Q: What does a mean-field microkinetic model on r2SCAN+rVV10//rev-vdW-DF2 (worse than guessing on published processes) give for thermal ALD of Ir on Ir(111) from IrCp(CO)2, then O2, then H2 (doses: 10 Pa for 2 s then 100 Pa for 10 s then 100 Pa for 10 s, with 5 s purges) (remark: this model missed its lab check; the precursor already loosens a ligand as it lands; the model has no sink for the precursor's carbon, so any that stays limits growth; no growth of Ir; that may be false, as this functional puts deposition too far uphill)?
A: The net per-cycle Ir growth at 100 °C is 0.028 atoms/nm².